First-principles data

We ran r2SCAN+U on Mn3Fe2Nb(PO4)6 (P1) and found that its electrons per atom (filled shells, Mn 3d) is 4.8, its band centre from the valence band top (filled shells, Mn 3d) is -4.01 eV, its electrons per atom (filled shells, Fe 3d) is 6.1, its band centre from the valence band top (filled shells, Fe 3d) is -3.37 eV, its electrons per atom (filled shells, Nb 4d) is 2.5 and its band centre from the valence band top (filled shells, Nb 4d) is -6.06 eV.